Crystal	Space group	System	experiment	Functional	Remark	Result
Sc₂LaS₄I	P4/mmm, No. 123	-	-	DFT-r2SCAN	-	lattice parameter along the a axis 4.824 Å; unit-cell edge length c 10.59 Å
Ge3Si	C2/m	-	-	DFT-PBEsol	-	average volume per atom 22 A^3/atom
GeCO₄	P1, No. 1	-	-	MACE-MPA-0 (machine-learned potential)	-	Voigt–Reuss–Hill shear modulus 26.52 GPa; aggregate Young's modulus Y (VRH) 67.35 GPa; maximum zone-centre phonon frequency ω_max of the modelled cell 1022 cm⁻¹
CaC2-type barium peroxide	-	(110)-oriented surface, 16.0 Å film	-	HSE06@PBE	doubtful: the cell, or its vacuum, may be too small for this result	electron affinity χ 0.7 eV
ilmenite-type lithium niobate	-	-	LiNbO3 (hexagonal, R3c): formation enthalpy -1365.2 kJ/mol (298 K)	DFT-PBEsol	doubtful: it includes the strain energy of another functional's geometry	E_form -2.6 eV per atom
B₃C₆P₂N	P1, No. 1	-	-	DFT-PBE	-	theoretical E_gap 1.6 eV
TiHfGe₂	Amm2, No. 38	-	-	PET-OMat-S (machine-learned potential)	-	E_form -0.5 eV per atom
Al₆VY	I4mm, No. 107	-	-	DFT-PBEsol	without LO-TO splitting	highest-frequency Γ mode without LO–TO splitting 345 cm⁻¹
TiZrGeSi₃	C2, No. 5	-	-	DFT-PBEsol	-	E_form -0.6 eV per atom
Pt₂Zr₂Si₃Ge	Pmm2, No. 25	-	-	DFT-PBE	doubtful: it includes the strain energy of another functional's geometry	E_form -0.6 eV per atom
antifluorite magnesium stannide	Fm3̄m, No. 225	neutral Sn-site vacancy, 24-atom cell	-	r²SCAN+SOC	doubtful	average DOS within approximately ±0.4 eV of the Fermi level 0.183 states/eV per atom
SnLi₂N₂	P3̄m1, No. 164	neutral Sn-site vacancy, 45-atom cell	-	DFT-PBEsol	-	net spin magnetisation per cell 3.975 Bohr magnetons; largest local spin magnetic moment μ_spin 0.375 Bohr magnetons
LaTiTaO6	P312	(11-20) surface, 10.5 Å film	-	DFT-PBE	-	surface energy per unit area 0.9 J/m2
TaK₂SbO₆	Fm3̄m, No. 225	N substitutional on O, 1 in 24	-	HSE03	-	theoretical largest eigenvalue gap in the neighborhood of the Fermi level 2.635 eV; theoretical energy separation between the highest filled and lowest empty states 0.000 eV; net spin magnetisation per cell 1 Bohr magnetons; largest local spin magnetic moment μ_spin 0.625 Bohr magnetons
PtSnS₂Se₂	P2/m, No. 10	nanosheet, 3 layers	-	r²SCAN+D3(BJ)	-	ionisation energy 6.0 eV
lithium tetraselenophosphate	I4̄2m, No. 121	-	-	DFT-PBE	-	lattice parameter along the a axis 5.963 Å; unit-cell edge length c 10.60 Å; density ρ 3.240 g/cc; nearest-neighbor distance averaged over all atoms 2.370 Å; separation of the closest pair of atoms 2.239 Å
ReW₂O₉	Cmmm, No. 65	neutral O-site vacancy (site 3 of 4), 24-atom cell	-	optB88-vdW	doubtful	average DOS within approximately ±0.4 eV of the Fermi level 0.328 states/eV per atom
Ge₃Si₅	Cmm2, No. 35	neutral Si-on-Ge antisite (next to 1 Ge and 3 Si), 32-atom cell, Ge-rich	-	DFT-r2SCAN	-	E_f 0.0 eV
niobium diselenide	P6₃/mmc, No. 194	neutral Nb-site vacancy, 24-atom cell	-	DFT-PBE	-	average DOS within approximately ±0.4 eV of the Fermi level 0.599 states/eV per atom
Cd2ZnS2Se	Imm2	(010) surface, 12.2 Å film	-	SCAN	-	electron affinity χ 4.1 eV
PtPd5Si3	Amm2	neutral Pt-on-Si antisite (next to 7 Pd and 2 Pt), 36-atom cell, from the pure elements	-	DFT-PBEsol	-	E_f 4.1 eV
zirconium carbosulfide MAX phase	-	Si substitutional on C, 1 in 8	-	DFT (LDA)	-	average DOS within approximately ±0.4 eV of the Fermi level 0.218 states/eV per atom
zinc-blende InSb	F-43m	(110) surface, 13.9 Å film	-	PBE+D3(BJ)	doubtful: it includes the strain energy of another functional's geometry	surface energy per unit area 0.5 J/m2
TiO2(B)	C2/m	(110) surface, 3.6 Å film	TiO2 (rutile, P42/mnm): mean surface energy 2.2 J/m² (calorimetry)	DFT-PBEsol	-	surface energy per unit area 0.6 J/m2
GeSiO₄	P4̄2₁m, No. 113	(100)-oriented surface, 6.5 Å film	-	DFT-PBEsol	-	electron affinity χ 5.4 eV
ScCu2	I4/mmm	Li substituting for Cu, 1 in 18	-	revPBE	doubtful: it includes the strain energy of another functional's geometry	substitution energy 0.6 eV
cesium dihydrogen phosphate	P2₁/m, No. 11	neutral O interstitial, 32-atom cell	-	DFT-PBEsol	-	net spin magnetisation per cell 2 Bohr magnetons
MoWGeSi₃	Cm, No. 8	-	-	DFT-PBE	-	average DOS within approximately ±0.4 eV of the Fermi level 0.157 states/eV per atom
xenotime yttrium phosphate	I4₁/amd, No. 141	neutral Y-site vacancy, 36-atom cell	undoped YPO4 (I41/amd): band gap 8.1 eV	optB88-vdW	-	theoretical largest eigenvalue gap in the neighborhood of the Fermi level 5.636 eV; theoretical energy separation between the highest filled and lowest empty states 0.000 eV
Ni2STe	R3m	sheet, 1 layer	-	DFT (LDA)	doubtful: it includes the strain energy of another functional's geometry	E_form -0.1 eV per atom
Ge2SeS	-	sheet	-	DFT-PBE	-	ionisation energy 4.7 eV
AlCu	P4/mmm	(110) surface, 7.9 Å film	-	DFT-PBEsol	-	nearest-neighbor distance averaged over all atoms 2.549 Å; separation of the film's two opposite outermost atomic planes 6.123 Å; separation of the closest pair of atoms 2.510 Å